Relaxed structures from a DFT study of these cases:
- a regular As-As bond with added Cl near the interface of Al2O3 on As-terminated In0.5Ga0.5As(001)
- a regular As-As bond near the interface of Al2O3 on As-terminated In0.5Ga0.5As(001)

They can include metastable forms and reference structures, such as a clean host or a free molecule. Learned potentials proposed many of the starting structures, and made any amorphous part.

A periodic cell (Al58As56ClGa24H4In24O81, net moment 1 μB), relaxed in HSE06:
248
Lattice="11.849 0 0 0 11.7451 0 -0.5169 -0.4714 31.2563" pbc="T T T"
As 0.917 0.732 0.222
As 7.951 2.077 0.246
As 4.15 4.712 0.209
As 8.107 7.734 0.273
As 10.642 4.819 0.39
H 5.25 5.742 0.415
As 0.65 6.485 0.484
As 3.453 9.338 0.65
As 9.583 9.682 0.652
In 11.795 2.749 1.557
In 5.784 8.717 1.55
Ga 2.645 11.469 1.595
Ga 8.511 -0.002 1.74
In 5.708 2.934 1.668
Ga 2.612 5.712 1.886
Ga 8.996 5.921 1.851
In 11.684 8.595 1.866
As 4.103 1.301 3.001
As 10.078 1.379 3.1
As 7.373 4.4 3.098
As 4.178 7.187 3.17
As 7.237 10.168 3.203
As 1.403 4.113 3.286
As 1.377 10.126 3.282
As 10.133 7.273 3.498
Ga 8.678 2.822 4.562
In 11.576 11.607 4.649
In 5.639 11.657 4.63
Ga 2.837 2.716 4.659
In 5.706 5.708 4.669
Ga 2.789 8.636 4.654
Ga 8.641 8.738 4.748
In 11.707 5.637 4.764
As 1.405 1.282 6.108
As 7.303 1.355 6.063
As 4.165 4.196 6.142
As 10.013 4.221 6.146
As 1.435 7.184 6.15
As 7.275 7.211 6.143
As 4.103 10.152 6.128
As 10.03 10.169 6.182
Ga 8.651 -0.101 7.571
In 5.752 2.766 7.629
In 11.663 2.764 7.571
Ga 2.785 5.697 7.567
Ga 8.662 5.739 7.591
In 5.696 8.69 7.6
In 11.648 8.651 7.598
Ga 2.737 11.585 7.62
As 10.05 1.314 9.033
As 1.394 4.265 9.026
As 4.126 7.168 9.033
As 7.298 10.169 9.042
As 4.129 1.31 9.088
As 7.312 4.275 9.09
As 10.031 7.198 9.073
As 1.373 10.12 9.096
In 11.608 -0.143 10.544
Ga 2.762 2.828 10.505
Ga 8.715 2.786 10.493
In 5.683 5.733 10.55
In 11.626 5.692 10.51
Ga 2.758 8.606 10.501
Ga 8.643 8.698 10.514
In 5.736 -0.148 10.565
As 1.351 1.405 11.942
As 4.156 10.047 11.949
As 7.353 1.364 11.994
As 10.079 4.186 11.998
As 1.382 7.139 11.971
As 7.272 7.219 11.989
As 9.988 10.161 12.014
As 4.109 4.263 12.052
Ga 2.765 -0.132 13.226
Ga 8.644 5.673 13.338
In 11.603 8.616 13.363
Ga 8.686 -0.057 13.526
In 5.793 2.832 13.486
Ga 2.7 5.707 13.526
In -0.174 2.8 13.581
In 5.7 8.634 13.557
As 1.293 10.275 14.624
As 4.173 1.214 14.711
As 10.029 7.062 14.758
As 7.345 4.349 14.985
As 4.003 7.196 15.007
As 7.318 10.2 14.957
As 10.106 1.362 15.124
As 1.39 4.226 15.159
Ga 8.844 8.662 16.181
Ga 2.634 8.978 16.174
Ga 2.878 2.498 16.326
In 5.561 -0.204 16.429
Ga 8.697 2.917 16.509
In 5.556 5.618 16.497
In 11.501 5.768 16.495
In -0.165 11.44 16.473
As 0.582 8.048 17.419
As 6.998 7.627 17.46
H 8.429 0.301 17.742
As 2.037 0.557 17.808
As 7.318 1.332 17.804
As 4.618 3.396 17.769
As 10.513 9.502 17.8
As 3.662 10.424 17.896
As 10.029 4.486 18.279
Cl 3.337 6.858 18.439
H 0.903 7.878 18.878
Al 3.188 4.755 19.009
O 9.635 -0.228 19.738
O 1.536 4.669 19.741
O 0.036 1.93 19.913
Al -0.027 3.734 19.872
O 6.893 5.942 19.864
Al 6.934 7.894 19.914
Al 8.652 5.747 19.991
O 6.897 9.691 20.098
Al 1.58 1.006 20.206
O 4.646 0.458 20.286
Al 7.459 1.773 20.261
O 8.781 7.527 20.426
Al 10.422 1.066 20.498
O 9.15 2.35 20.505
Al 8.354 10.684 20.485
Al 4.442 2.083 20.715
O 6.099 2.858 20.699
O 3.92 5.124 20.66
Al 5.683 10.928 20.732
O 2.652 2.251 20.939
O 7.199 0.183 21.033
Al 5.523 5.798 20.951
Al 2.206 5.778 21.145
O 5.5 7.575 21.124
O 1.037 -0.237 21.263
O 2.68 7.473 21.522
O 11.2 3.831 21.574
O 8.787 4.983 21.613
O 0.449 6.333 21.644
Al 9.831 8.256 21.71
O -0.315 8.825 21.913
O 9.131 9.89 21.868
Al 9.363 3.331 21.998
O 4.741 10.084 22.039
Al 4.166 8.341 22.057
O 10.48 0.769 22.287
Al 1.102 7.797 22.446
Al 0.616 10.337 22.415
O 4.456 2.698 22.52
Al 6.179 3.35 22.462
O 2.004 4.662 22.538
O 6.293 5.157 22.453
O 7.798 2.559 22.615
Al 2.676 3.043 22.64
Al 0.223 4.929 22.659
Al 7.959 5.895 22.953
O 9.269 7.179 23.02
O 1.916 9.37 23.079
Al 9.712 10.887 23.212
Al 11.383 1.828 23.392
O 1.209 2.372 23.374
Al 4.792 11 23.622
O 10.099 3.02 23.665
O 5.891 0.756 23.772
O 4.139 7.744 23.759
O 11.385 10.761 23.835
O 8.46 0.048 24.022
Al 7.465 1.517 24.019
O 3.534 0.526 24.132
O 1.267 7.251 24.143
O 6.164 3.146 24.328
O -0.387 5.148 24.336
O 7.101 7.044 24.291
Al 4.633 1.966 24.432
O 8.339 4.858 24.406
O 6.127 10.021 24.397
O 9.031 9.457 24.521
O 3.222 3.264 24.642
Al 2.591 8.551 24.594
Al 8.8 7.736 24.656
Al 5.406 7.177 24.828
Al 9.972 4.288 24.909
O 3.761 9.977 24.871
Al 7.707 10.476 24.976
O -0.094 1.428 25.095
Al 6.696 4.643 25.109
Al 1.534 2.404 25.226
O 5.12 5.466 25.273
Al -0.146 -0.281 25.429
Al 0.855 6.011 25.367
Al 3.014 -0.29 25.684
O 7.919 1.674 25.814
Al 3.608 4.588 25.807
O 1.346 10.742 25.944
O 2.523 5.906 25.981
O 9.591 6.997 25.975
Al 5.317 9.85 26.014
O 1.009 3.733 26.239
O 2.446 1.3 26.304
O 4.95 1.977 26.267
O 5.333 8.094 26.349
O 2.241 8.444 26.347
O 10.299 0.005 26.508
O 9.877 3.453 26.456
Al 9.552 1.661 26.601
O 7.109 10.264 26.613
Al 6.569 2.34 26.755
O 6.83 4.103 26.757
O 0.325 6.676 26.942
O 4.41 11.115 26.894
Al 10.623 7.537 27.249
O 11.161 9.235 27.292
Al 1.146 9.557 27.36
Al 3.513 2.032 27.536
O 3.518 3.849 27.466
Al 2.176 6.989 27.495
Al 1.133 3.664 27.985
Al 10.627 10.806 28.014
Al 5.223 7.621 28.082
Al 9.707 3.705 28.306
O 3.85 6.534 28.29
Al 7.686 10.028 28.277
O 9.394 1.93 28.373
O 6.912 2.028 28.423
Al 6.771 4.84 28.355
O 6.601 6.573 28.442
O 8.379 8.474 28.413
O 0.47 11.122 28.385
O 1.857 2.131 28.624
O 11.371 4.107 28.673
O 1.707 5.282 28.725
O 1.787 8.448 28.677
O 9.053 11.111 28.747
Al 4.755 11.223 28.655
O 8.478 4.91 28.763
O 10.344 6.761 28.838
O 4.716 9.164 28.807
O 4.46 1.339 28.907
Al 3.631 4.887 28.983
O 6.548 11.186 29.024
Al 8.443 6.86 29.099
Al 8.012 0.814 29.204
O 5.439 4.095 29.226
O 2.984 11.041 29.203
Al -0.069 5.738 29.323
Al 1.556 0.461 29.352
Al 3.069 9.279 29.599
Al 5.683 2.351 29.691
H 9.472 9.423 30.477

A periodic cell (Al58As56ClGa24H4In24O81, charge -1), relaxed in HSE06:
248
Lattice="11.849 0 0 0 11.7451 0 -0.5169 -0.4714 31.2563" pbc="T T T"
As 0.924 0.741 0.217
As 7.956 2.088 0.234
As 4.157 4.716 0.202
As 8.109 7.736 0.265
As 10.642 4.819 0.382
H 5.255 5.746 0.415
As 0.649 6.487 0.471
As 3.456 9.343 0.645
As 9.584 9.685 0.646
In 11.797 2.753 1.557
In 5.784 8.719 1.554
Ga 2.645 11.473 1.596
Ga 8.514 0.004 1.733
In 5.712 2.937 1.664
Ga 8.998 5.922 1.846
Ga 2.612 5.715 1.877
In 11.683 8.594 1.864
As 4.104 1.304 3.001
As 10.078 1.382 3.098
As 7.373 4.404 3.097
As 4.175 7.187 3.168
As 7.238 10.176 3.199
As 1.404 4.119 3.283
As 1.374 10.127 3.28
As 10.131 7.275 3.497
Ga 8.677 2.823 4.566
In 5.639 11.659 4.634
Ga 2.835 2.72 4.662
In 5.702 5.709 4.673
Ga 2.786 8.637 4.657
In 11.572 11.607 4.655
In 11.706 5.639 4.768
Ga 8.638 8.741 4.751
As 1.401 1.286 6.108
As 7.301 1.358 6.066
As 4.162 4.197 6.148
As 10.011 4.222 6.145
As 7.265 7.218 6.144
As 4.101 10.151 6.127
As 1.431 7.186 6.153
As 10.025 10.17 6.186
Ga 8.645 -0.102 7.584
In 5.748 2.765 7.641
In 11.657 2.764 7.582
Ga 2.779 5.699 7.581
Ga 8.655 5.742 7.592
In 5.685 8.69 7.619
In 11.643 8.65 7.612
Ga 2.735 11.584 7.623
As 10.043 1.315 9.041
As 1.386 4.266 9.034
As 4.125 1.304 9.091
As 7.306 4.285 9.089
As 4.113 7.168 9.051
As 10.021 7.194 9.075
As 1.374 10.12 9.096
As 7.289 10.169 9.053
Ga 2.759 2.824 10.514
Ga 8.707 2.798 10.501
In 11.613 5.691 10.526
Ga 2.739 8.605 10.533
Ga 8.632 8.689 10.532
In 5.726 -0.151 10.59
In 11.61 -0.147 10.551
In 5.68 5.734 10.571
As 1.346 1.403 11.947
As 7.335 1.391 11.99
As 10.073 4.185 12.015
As 1.345 7.144 11.995
As 7.263 7.216 12.012
As 4.152 10.036 11.971
As 9.989 10.158 12.005
As 4.098 4.26 12.055
Ga 2.755 -0.137 13.242
Ga 8.637 5.666 13.372
In 11.548 8.603 13.418
Ga 8.674 -0.05 13.497
In 5.772 2.837 13.519
Ga 2.692 5.71 13.535
In -0.167 2.799 13.603
In 5.689 8.624 13.615
As 1.287 10.255 14.632
As 4.17 1.195 14.73
As 9.957 7.071 14.831
As 7.365 10.206 14.919
As 7.331 4.344 15.02
As 4.009 7.132 15.03
As 10.106 1.344 15.112
As 1.403 4.215 15.177
Ga 2.653 8.939 16.159
Ga 8.688 8.592 16.33
Ga 2.885 2.462 16.367
In 5.588 11.461 16.401
Ga 8.703 2.893 16.503
In 11.5 5.762 16.494
In -0.186 11.409 16.48
In 5.681 5.699 16.635
As 0.566 8.047 17.416
As 6.581 8.006 17.453
H 8.445 0.276 17.732
As 2.03 0.511 17.801
As 7.325 1.298 17.787
As 4.634 3.358 17.814
As 10.488 9.481 17.81
As 3.695 10.383 17.874
As 10.04 4.468 18.276
Cl 3.263 6.817 18.439
H 0.885 7.868 18.875
Al 3.189 4.723 19.012
O 9.641 -0.23 19.742
O 1.541 4.646 19.752
Al 6.932 7.892 19.843
O 0.045 1.918 19.914
Al -0.021 3.72 19.866
O 6.91 5.933 19.859
Al 8.664 5.751 19.97
O 6.919 9.689 20.149
Al 1.593 0.991 20.187
Al 7.476 1.763 20.23
O 4.676 0.465 20.271
O 8.809 7.522 20.401
Al 10.431 1.062 20.495
O 9.161 2.345 20.507
Al 8.365 10.682 20.497
Al 4.463 2.113 20.616
O 6.137 2.864 20.685
O 3.934 5.121 20.657
Al 5.702 10.932 20.73
O 2.667 2.245 20.907
Al 5.541 5.8 20.94
O 7.219 0.194 21.044
Al 2.222 5.785 21.128
O 5.509 7.569 21.122
O 1.056 -0.235 21.269
O 2.69 7.478 21.524
O 11.217 3.816 21.577
O 8.811 4.984 21.6
O 0.461 6.332 21.638
Al 9.843 8.253 21.686
O -0.3 8.82 21.907
O 9.156 9.89 21.874
Al 9.372 3.331 21.991
Al 4.186 8.34 22.044
O 4.742 10.091 22.035
O 10.497 0.764 22.287
Al 6.19 3.346 22.444
Al 1.113 7.793 22.443
Al 0.624 10.333 22.409
O 4.47 2.702 22.493
O 2.025 4.666 22.526
O 6.31 5.156 22.452
O 7.814 2.571 22.627
Al 2.695 3.041 22.585
Al 0.245 4.924 22.647
Al 7.975 5.894 22.928
O 9.274 7.185 23.008
O 1.919 9.37 23.086
Al 9.73 10.897 23.206
Al 11.409 1.84 23.368
O 1.236 2.381 23.352
Al 4.798 11.006 23.611
O 10.114 3.014 23.661
O 5.902 0.758 23.776
O 4.15 7.754 23.757
O 11.396 10.754 23.836
O 8.472 0.046 24.021
Al 7.478 1.516 24.011
O 3.543 0.534 24.127
O 1.281 7.245 24.143
O 6.168 3.154 24.323
O -0.371 5.146 24.326
O 7.111 7.035 24.298
Al 4.643 1.978 24.413
O 8.359 4.863 24.391
O 6.133 10.019 24.388
O 9.038 9.452 24.531
O 3.24 3.271 24.642
Al 8.81 7.732 24.645
Al 2.603 8.553 24.586
Al 5.415 7.186 24.822
Al 9.986 4.288 24.892
O 3.768 9.987 24.869
Al 7.713 10.472 24.964
O -0.062 1.436 25.072
Al 6.707 4.662 25.081
Al 1.562 2.417 25.202
O 5.127 5.478 25.269
Al -0.127 -0.267 25.415
Al 0.871 6 25.363
Al 3.024 -0.279 25.676
O 7.933 1.683 25.806
Al 3.624 4.595 25.799
O 1.358 10.754 25.946
O 2.539 5.912 25.983
O 9.604 6.998 25.968
Al 5.321 9.86 26.003
O 1.026 3.744 26.224
O 2.455 1.31 26.298
O 4.959 1.983 26.26
O 5.339 8.104 26.346
O 2.25 8.451 26.341
O 9.893 3.461 26.446
O 10.323 0.024 26.501
Al 9.562 1.671 26.591
O 7.113 10.276 26.604
Al 6.579 2.358 26.731
O 6.844 4.12 26.736
O 0.338 6.675 26.941
O 4.417 11.122 26.892
Al 10.638 7.542 27.236
O 11.172 9.242 27.286
Al 1.157 9.565 27.352
Al 3.529 2.039 27.523
O 3.528 3.857 27.463
Al 2.191 6.998 27.485
Al 1.148 3.672 27.971
Al 10.639 10.816 28.002
Al 5.234 7.632 28.076
Al 9.719 3.717 28.291
Al 6.783 4.849 28.336
O 3.862 6.545 28.29
Al 7.693 10.041 28.266
O 9.404 1.942 28.364
O 6.921 2.042 28.403
O 6.612 6.582 28.433
O 8.381 8.487 28.413
O 0.48 11.127 28.387
O 1.865 2.139 28.618
Al 4.765 11.235 28.649
O -0.466 4.118 28.659
O 8.489 4.92 28.749
O 1.721 5.287 28.721
O 1.799 8.457 28.672
O 9.063 11.124 28.73
O 10.353 6.772 28.828
O 4.728 9.173 28.807
O 4.47 1.35 28.901
Al 3.643 4.895 28.976
O 6.558 11.199 29.017
Al 8.452 6.87 29.088
Al 8.021 0.829 29.187
O 5.453 4.107 29.216
O 2.995 11.051 29.204
Al 1.567 0.47 29.346
Al -0.055 5.75 29.303
Al 3.08 9.288 29.596
Al 5.697 2.363 29.675
H 9.472 9.428 30.471

A periodic cell (Al58As56ClGa24H4In24O81, charge -1), relaxed in HSE06:
248
Lattice="11.849 0 0 0 11.7451 0 -0.5169 -0.4714 31.2563" pbc="T T T"
As 0.903 0.724 0.239
As 7.963 2.124 0.178
As 4.179 4.736 0.208
As 8.127 7.764 0.279
As 10.667 4.849 0.393
H 5.272 5.777 0.391
As 0.676 6.512 0.484
As 9.612 9.711 0.639
As 3.455 9.349 0.669
In 5.803 8.746 1.548
In 11.816 2.771 1.551
In 5.751 2.953 1.63
Ga 2.66 11.491 1.601
Ga 8.536 0.039 1.702
Ga 2.642 5.735 1.881
Ga 9.023 5.941 1.856
In 11.713 8.621 1.862
As 4.144 1.323 2.985
As 10.098 1.401 3.092
As 7.401 4.412 3.092
As 4.211 7.203 3.171
As 7.276 10.196 3.186
As 1.438 4.127 3.278
As 1.403 10.143 3.292
As 10.168 7.295 3.496
In 5.677 -0.07 4.618
Ga 2.877 2.73 4.649
Ga 8.708 2.838 4.563
In 11.599 11.628 4.648
In 5.744 5.722 4.668
Ga 2.825 8.651 4.657
Ga 8.675 8.757 4.744
In 11.745 5.652 4.757
As 1.449 1.292 6.1
As 7.344 1.363 6.063
As 4.21 4.201 6.14
As 10.059 4.229 6.141
As 1.478 7.189 6.15
As 7.322 7.217 6.14
As 4.151 10.162 6.123
As 10.071 10.177 6.183
Ga 8.695 -0.095 7.576
In 5.798 2.773 7.634
In 11.713 2.773 7.571
Ga 2.834 5.702 7.57
Ga 8.714 5.743 7.596
In 5.746 8.697 7.598
In 11.696 8.657 7.602
Ga 2.785 11.591 7.618
As 10.106 1.314 9.029
As 1.451 4.264 9.028
As 4.184 7.168 9.031
As 7.355 10.163 9.042
As 4.184 1.306 9.089
As 7.369 4.273 9.092
As 10.093 7.193 9.079
As 1.431 10.119 9.095
In 11.666 -0.144 10.546
Ga 2.822 2.827 10.512
Ga 8.775 2.779 10.502
In -0.153 5.691 10.529
Ga 2.824 8.604 10.509
Ga 8.702 8.69 10.523
In 5.794 -0.156 10.57
In 5.745 5.733 10.556
As 1.417 1.394 11.942
As 7.419 1.343 11.993
As 10.145 4.176 11.999
As 1.474 7.125 11.983
As 7.338 7.208 11.996
As 4.229 10.033 11.96
As 10.057 10.149 12.011
As 4.181 4.253 12.053
Ga 2.837 -0.139 13.235
Ga 8.713 5.657 13.355
In -0.169 8.603 13.358
Ga 8.742 -0.09 13.539
In 5.867 2.817 13.487
In -0.103 2.788 13.587
Ga 2.803 5.699 13.561
In 5.772 8.615 13.585
As 1.383 10.249 14.623
As 4.239 1.212 14.72
As 10.106 7.065 14.744
As 7.406 4.321 14.981
As 7.395 10.168 14.979
As 10.175 1.333 15.111
As 4.123 7.16 15.065
As 1.47 4.213 15.155
Ga 8.886 8.605 16.223
Ga 2.715 8.943 16.184
In 5.63 -0.227 16.42
Ga 2.953 2.496 16.351
Ga 8.798 2.913 16.502
In 11.551 5.735 16.477
In -0.087 11.415 16.458
In 5.753 5.658 16.611
As 0.658 8.013 17.403
As 7.499 7.265 17.682
H 8.467 0.296 17.757
As 2.098 0.543 17.81
As 7.362 1.338 17.776
As 4.662 3.405 17.82
As 10.605 9.484 17.785
As 3.732 10.417 17.895
As 10.118 4.424 18.24
Cl 3.451 6.884 18.486
H 0.987 7.842 18.861
Al 3.231 4.784 19.037
O 1.563 4.684 19.737
Al 8.582 5.867 19.727
Al 0.026 3.701 19.833
O 9.637 11.444 19.777
O 0.056 1.89 19.857
O 6.813 5.936 20.011
Al 6.879 7.881 19.958
O 6.832 9.682 20.106
Al 1.595 0.976 20.204
Al 7.44 1.766 20.229
O 4.616 0.481 20.292
Al 10.42 1.064 20.405
O 9.14 2.319 20.443
O 8.722 7.566 20.528
Al 8.304 10.645 20.477
Al 4.432 2.119 20.691
O 6.108 2.848 20.721
O 3.897 5.122 20.723
Al 5.635 10.935 20.725
O 7.178 0.177 21.009
O 2.635 2.244 20.953
Al 5.467 5.827 21.067
O 0.978 -0.254 21.246
Al 2.183 5.773 21.167
O 5.444 7.6 21.216
O 8.843 4.943 21.413
O 11.252 3.76 21.546
O 2.633 7.474 21.542
O 0.423 6.308 21.663
Al 9.728 8.27 21.825
Al 9.384 3.315 21.924
O 9.065 9.929 21.934
O 11.461 8.797 21.955
O 4.688 10.115 22.05
Al 4.099 8.374 22.101
O 10.453 0.87 22.234
Al 0.568 10.313 22.395
O 4.452 2.719 22.524
Al 6.195 3.316 22.489
O 6.315 5.139 22.514
Al 1.048 7.783 22.454
O 7.828 2.529 22.612
O 1.991 4.654 22.556
Al 2.676 3.04 22.652
Al 0.212 4.889 22.656
Al 8.047 5.748 22.753
Al 9.727 11.133 23.027
O 9.089 7.156 23.08
O 1.882 9.381 23.059
Al 11.38 1.905 23.361
O 1.213 2.349 23.371
O 10.117 3.088 23.63
Al 4.777 11.03 23.626
O 5.888 0.786 23.76
O 4.064 7.76 23.801
O 11.303 10.791 23.773
O 8.455 -0.036 24.045
Al 7.484 1.482 24.016
O 3.533 0.553 24.145
O 1.204 7.31 24.167
O 8.364 4.843 24.274
O -0.373 5.163 24.33
Al 4.632 2.003 24.432
O 6.169 3.196 24.352
O 6.086 10.027 24.398
O 3.171 3.243 24.64
Al 2.53 8.594 24.604
O 6.953 6.799 24.66
Al 8.652 7.502 24.805
O 8.905 9.192 24.798
Al 9.954 4.361 24.907
Al 5.232 7.14 24.949
O 3.715 10.003 24.867
Al 6.661 4.86 25.001
Al 7.702 10.358 24.99
O -0.15 1.436 25.062
Al 1.505 2.386 25.225
O 4.947 5.425 25.282
Al -0.207 -0.28 25.379
Al 0.799 6.072 25.375
Al 2.972 -0.28 25.677
O 7.936 1.708 25.77
Al 3.492 4.559 25.821
O 1.284 10.74 25.903
O 2.448 5.913 26.005
O 9.615 6.718 26.011
Al 5.271 9.879 26.018
O 2.405 1.289 26.318
O 4.926 2.023 26.264
O 0.993 3.697 26.254
O 9.867 3.478 26.431
O 5.204 8.135 26.408
O 2.198 8.459 26.357
O 10.274 0.01 26.489
Al 9.559 1.684 26.564
Al 6.569 2.471 26.626
O 7.022 10.29 26.626
O 6.842 4.233 26.664
O 4.347 11.127 26.908
O 0.295 6.692 26.981
Al 10.565 7.505 27.256
O 11.11 9.212 27.275
Al 1.092 9.558 27.351
Al 3.495 2.022 27.533
O 3.437 3.837 27.49
Al 2.136 7.004 27.512
Al 1.117 3.655 27.997
Al 10.585 10.793 27.978
Al 5.17 7.653 28.13
O 9.381 1.948 28.338
O 6.896 2.075 28.307
Al 9.678 3.733 28.263
Al 6.749 4.892 28.289
O 3.807 6.55 28.314
Al 7.652 10.035 28.259
O 8.379 8.477 28.366
O 0.428 11.105 28.377
O 6.563 6.619 28.47
O 1.818 2.113 28.642
O 11.341 4.115 28.667
O 1.753 8.471 28.688
O 9.019 11.123 28.712
Al 4.727 11.237 28.663
O 8.446 4.931 28.751
O 1.678 5.278 28.75
O 4.448 1.352 28.906
O 10.318 6.772 28.872
O 4.685 9.195 28.862
Al 3.603 4.893 28.982
O 6.526 11.211 29.021
Al 7.98 0.848 29.116
Al 8.421 6.876 29.108
O 5.423 4.122 29.162
O 2.951 11.064 29.226
Al 1.51 0.454 29.349
Al -0.093 5.74 29.322
Al 5.7 2.382 29.602
Al 3.025 9.306 29.618
H 9.502 9.431 30.46

A periodic cell (Al58As56ClGa24H4In24O81, charge +2, net moment 1 μB), relaxed in HSE06:
248
Lattice="11.849 0 0 0 11.7451 0 -0.5169 -0.4714 31.2563" pbc="T T T"
As 0.897 0.71 0.222
As 4.152 4.712 0.225
As 7.972 2.074 0.276
As 8.107 7.739 0.272
As 10.64 4.816 0.4
H 5.257 5.735 0.435
As 0.65 6.481 0.514
As 3.442 9.319 0.648
As 9.585 9.683 0.654
In 5.779 8.72 1.544
In 11.794 2.739 1.552
Ga 2.634 11.453 1.589
In 5.707 2.916 1.68
Ga 8.517 -0.01 1.753
Ga 2.611 5.708 1.903
Ga 8.99 5.918 1.85
In 11.676 8.595 1.875
As 4.09 1.288 2.995
As 10.08 1.376 3.103
As 7.368 4.396 3.094
As 4.177 7.187 3.168
As 7.233 10.161 3.201
As 1.397 4.101 3.283
As 1.373 10.119 3.283
As 10.123 7.269 3.499
Ga 2.831 2.706 4.649
Ga 8.674 2.819 4.55
Ga 2.784 8.629 4.645
In 11.572 11.6 4.641
In 5.633 11.651 4.616
In 11.701 5.629 4.749
In 5.7 5.702 4.658
Ga 8.633 8.733 4.741
As 1.399 1.275 6.098
As 7.296 1.352 6.05
As 4.156 4.192 6.131
As 10.005 4.219 6.134
As 1.428 7.176 6.138
As 7.267 7.205 6.132
As 4.095 10.148 6.114
As 10.023 10.167 6.174
Ga 8.643 -0.1 7.549
In 11.652 2.757 7.542
Ga 2.776 5.691 7.546
In 5.747 2.767 7.603
Ga 8.653 5.735 7.567
In 11.641 8.643 7.571
In 5.684 8.683 7.571
Ga 2.732 11.579 7.593
As 10.039 1.318 9.019
As 1.38 4.258 9.005
As 4.122 7.16 9.017
As 7.28 10.168 9.014
As 4.12 1.311 9.063
As 7.304 4.274 9.074
As 10.019 7.196 9.052
As 1.372 10.112 9.07
In 5.728 -0.14 10.523
In 11.609 -0.148 10.494
Ga 2.753 2.825 10.462
Ga 8.704 2.792 10.466
In 5.684 5.733 10.525
In 11.604 5.677 10.469
Ga 2.752 8.598 10.462
Ga 8.62 8.694 10.464
As 1.345 1.402 11.909
As 1.369 7.128 11.925
As 4.159 10.044 11.92
As 7.339 1.365 11.973
As 10.05 4.198 11.988
As 4.099 4.256 12.022
As 7.269 7.224 11.98
As 9.968 10.164 11.954
Ga 2.753 -0.149 13.16
Ga 8.62 5.677 13.339
In 11.542 8.574 13.264
In 5.787 2.843 13.449
Ga 8.695 -0.054 13.463
In -0.201 2.785 13.521
Ga 2.675 5.694 13.458
In 5.717 8.667 13.524
As 1.198 10.285 14.51
As 4.147 1.202 14.694
As 10.035 7.055 14.766
As 3.996 7.201 14.935
As 7.405 10.17 14.946
As 7.287 4.385 14.994
As 10.056 1.389 15.094
As 1.367 4.224 15.079
Ga 2.486 8.856 15.935
Ga 2.893 2.609 16.247
Ga 8.919 8.637 16.25
In 5.882 0.053 16.307
In -0.264 11.405 16.374
Ga 8.684 2.982 16.493
In 5.524 5.721 16.496
In 11.515 5.719 16.455
As 3.618 10.67 17.274
As 0.682 7.963 17.401
As 7 7.678 17.473
As 1.909 0.648 17.658
As 4.586 3.554 17.691
H 8.507 0.421 17.831
As 7.394 1.448 17.922
As 10.645 9.461 17.873
As 10.01 4.513 18.268
H 1.217 7.8 18.803
Cl 3.839 9.456 19.179
Al 3.052 3.978 19.413
O 9.654 -0.239 19.768
O 1.445 4.669 19.757
O 6.884 5.933 19.841
O 0.061 1.949 19.898
Al -0.119 3.748 19.885
Al 6.943 7.884 19.924
Al 8.641 5.744 19.991
Al 1.623 1.032 20.083
O 6.942 9.668 20.116
O 4.599 0.362 20.319
O 2.804 2.428 20.4
O 8.789 7.513 20.425
Al 10.46 1.057 20.515
Al 7.498 1.786 20.453
O 9.202 2.353 20.539
O 3.853 5.174 20.545
Al 8.366 10.682 20.524
O 6.055 2.815 20.739
Al 5.666 10.835 20.732
Al 4.484 1.956 20.807
Al 5.487 5.789 20.898
O 7.177 0.154 21.055
Al 2.164 5.839 21.058
O 5.481 7.558 21.101
O 1.183 -0.146 21.255
O 2.67 7.506 21.443
O 11.201 3.855 21.611
O 8.763 4.976 21.614
O 0.42 6.387 21.606
Al 9.866 8.25 21.692
O -0.283 8.889 21.854
O 9.147 9.873 21.887
Al 9.381 3.35 22.03
Al 4.158 8.345 22.053
O 4.786 10.056 22.1
O 10.578 0.778 22.284
O 6.249 5.152 22.412
Al 1.112 7.854 22.401
Al 0.67 10.404 22.378
O 4.345 2.698 22.499
Al 6.141 3.361 22.483
O 2.02 4.785 22.527
O 7.776 2.529 22.558
Al 0.216 5.005 22.658
Al 7.937 5.909 22.948
Al 2.749 3.3 22.995
O 9.296 7.172 23.009
O 1.963 9.403 23.033
Al 9.738 10.815 23.262
Al 11.434 1.875 23.377
O 1.27 2.465 23.398
O 5.902 0.781 23.743
O 10.096 3.018 23.69
O 4.129 7.728 23.746
Al 4.816 10.993 23.652
O 11.424 10.727 23.824
O 8.494 0.042 24.017
Al 7.49 1.5 24.011
O 1.252 7.308 24.097
O 3.566 0.526 24.181
O 7.106 7.068 24.243
O 6.139 3.162 24.305
O -0.378 5.171 24.341
O 8.321 4.851 24.395
O 6.16 10.056 24.434
Al 4.671 1.931 24.517
O 9.06 9.458 24.531
Al 8.818 7.731 24.644
Al 2.6 8.578 24.587
O 3.286 3.32 24.72
Al 5.415 7.192 24.818
Al 9.972 4.311 24.935
O 3.787 9.97 24.887
O -0.031 1.383 25.041
Al 7.743 10.486 25.013
Al 6.696 4.627 25.141
Al 1.506 2.355 25.31
O 5.14 5.487 25.302
Al 0.825 6.122 25.348
Al -0.128 -0.31 25.422
Al 3.042 -0.307 25.725
O 7.913 1.673 25.809
Al 3.635 4.644 25.902
O 1.371 10.732 25.942
O 2.474 5.894 25.967
O 9.598 6.978 25.96
Al 5.354 9.85 26.047
O 2.487 1.29 26.338
O 4.979 1.972 26.308
O 0.989 3.659 26.305
O 5.358 8.092 26.345
O 2.24 8.426 26.333
O 10.322 0.029 26.499
O 9.872 3.454 26.468
Al 9.542 1.666 26.624
O 7.148 10.256 26.64
Al 6.593 2.32 26.81
O 6.835 4.083 26.779
O 0.302 6.719 26.93
O 4.443 11.111 26.916
Al 10.585 7.556 27.273
O 11.158 9.252 27.277
Al 1.149 9.544 27.358
O 3.535 3.851 27.509
Al 2.152 6.976 27.51
Al 3.519 2.032 27.599
Al 1.127 3.654 28.037
Al 10.65 10.822 28.017
Al 5.224 7.61 28.079
Al 9.713 3.7 28.34
O 3.853 6.513 28.26
Al 7.725 10.004 28.303
O 9.402 1.924 28.388
Al 6.777 4.843 28.378
O 6.608 6.576 28.446
O 8.445 8.449 28.377
O 0.495 11.122 28.376
O 6.932 2.007 28.465
O 1.883 2.126 28.664
O 11.372 4.096 28.716
O 1.696 5.301 28.729
O 1.793 8.444 28.671
Al 4.779 11.211 28.686
O 8.483 4.909 28.775
O 4.721 9.15 28.805
O 9.079 11.105 28.755
O 4.489 1.329 28.94
O 10.355 6.749 28.854
Al 3.64 4.892 29.025
Al 8.459 6.851 29.123
O 6.574 11.153 29.051
Al 8.026 0.789 29.248
O 3.002 11.036 29.215
O 5.456 4.089 29.25
Al 1.569 0.445 29.378
Al -0.077 5.73 29.37
Al 3.074 9.271 29.604
Al 5.702 2.35 29.736
H 9.485 9.425 30.483
